Computed values

ωB97X-D3(BJ) run on gaseous CoEt(CO)4⁺, doublet, cation of: tetracarbonyl(ethyl)cobalt finished: Hirshfeld spin population per carbonyl ligand (minimum value) = 0.00, max. Hirshfeld spin population per carbonyl ligand = 0.03